Computed values

In2O3 (Ia-3) doped with thallium to 9.5×10²⁰ cm⁻³ (3.12% of the indium sites) (periodic neutral impurity centers of point group 2, first coordination shell of 6 O, pristine r2SCAN lattice vectors, non-SOC calculation) was studied in LAK on r2SCAN geometries (remark: the same calculation in HSE06 missed its lab check; another form is close in energy, and other methods may prefer it; other states lie between the host-like edges), where its calculated change in E_g with doping (host-like valence edge to host-like conduction edge) equals -0.082 eV.
InGaZnO4 (R3m) with Ti on 6.25% of the Zn sites (7.7×10²⁰ cm⁻³) (crystal with Ga and Zn in separate layers, periodic array of neutral dopants, at the undoped r2SCAN lattice, no spin-orbit coupling) was studied in TASK on r2SCAN geometries (remark: the same calculation in HSE06 missed its lab check), where its calculated change in E_g with doping (host-like valence edge to host-like conduction edge) equals 0.010 eV.
Within LAK on r2SCAN geometries, P-doped 3C-SiC (F-43m) with 3.12% of the Si sites substituted (1.5×10²¹ cm⁻³) (without spin-orbit coupling, periodic arrangement of neutral dopant atoms, undoped bulk r2SCAN cell dimensions) (remark: the same calculation in HSE06 missed its lab check) is found to have a calculated change in E_g with doping (host-like valence edge to host-like conduction edge) of -0.044 eV.
Within r²SCAN, SiGe (F-43m) with P on 3.7% of the Si sites (8.7×10²⁰ cm⁻³) (ordered alloy, periodic array of neutral dopants, at the undoped r2SCAN lattice, no spin-orbit coupling) (remark: the same calculation in HSE06 missed its lab check) is found to have a calculated change in E_g with doping (host-like valence edge to host-like conduction edge) of 0.003 eV.